Simulation summary

Q: What does HSE06 give for Li2RaSiSe4 in I-42m (on the lattice of Li2RaGeSe4)?
A: The theoretical smallest direct gap is 3.031 eV.

Q: What does RS-DDH give for tetragonal AlB₄N₅ in #119?
A: The theoretical smallest direct gap is 5.771 eV.